Within DFT (r2SCAN), trigonal CaPdSeO6 (space group P312) (remark: signs depend on the cell's orientation) is found to have an electronic contribution to the electro-optic coefficient r22 of -2.23 pm/V and an electronic contribution to the electro-optic coefficient r41 of 0.00 pm/V.